DFT (LDA) run on a 4-layer stack of GaS in AbbA CaaC AccA CaaC stacking, sites lettered from the bottom, anions in capitals (remark: not checked against measurements) finished: separation of the closest atomic planes of layers 1 and 2 (numbered bottom to top) = 3.015 Å, separation of the closest atomic planes of layers 2 and 3 (numbered bottom to top) = 3.058 Å, separation of the closest atomic planes of layers 3 and 4 (numbered bottom to top) = 3.060 Å